Computed values

compound; symmetry; functional; work function [eV]
(111) intermetallic Co₂NbGa surface; Fm3̄m; r2SCAN+rVV10; 4.82
(112̄0) intermetallic IrAl₃ surface; P6₃/mmc; DFT (r2SCAN); 4.64